DFT results

[r²SCAN-D4//ωB97X-D3(BJ)] gas-phase dissociative electron attachment e⁻ + SeEtF → SeEt + F⁻ (remark: not checked against measurements): thermochemical threshold Eth(0 K) = 0.19 eV
[CCSD(T)//ωB97X-D3(BJ)] gas-phase dissociative ionization e⁻ + BF3(NCMe) → BF3⁺ + MeCN + 2 e⁻, NCMe: acetonitrile (remark: not checked against measurements): thermochemical threshold Eth(0 K) = 15.91 eV